## the reaction Si3H8* → SiH3SiHSiH3* + H* on Ni/Si-terminated NiSi(111) precovered with 1.9 dmap per nm², 1.54 nm² cell, dmap: 1-dimethylamino-2-propoxide
harmonic transition-state theory on rev-vdW-DF2 results
remark: this method missed its lab check on clean surfaces' barriers; the layer has a lower arrangement that the search missed; any barrier to entering the layer is left out
base-10 logarithm of the reaction probability per incident gas molecule at 300 °C, if not blocked by the layer: -1.0

## amorphous InGaZnO_x (In/Ga/Zn molar ratio 3/2/1), O atom (neighbours Ga at 1.87 Å (which has 5 O), In at 2.22 Å (6 O), In at 2.24 Å (5 O), In at 2.28 Å (5 O); 2.54 Å from the defect) at interstitial H (charge -1; as H on metal; nearest metals In at 1.8 Å, Ga at 2.4 Å, Ga at 2.9 Å, In at 2.9 Å and Zn at 3.0 Å)
HSE06 ΔSCF on r²SCAN geometries results
remark: not checked against measurements; a learned potential made the glass; usually not the lowest form at this charge; without the cell's charged background, about 0.2 eV higher per unit of positive charge
ΔE_B(O 1s) with respect to the pristine-film O average: 0.20 eV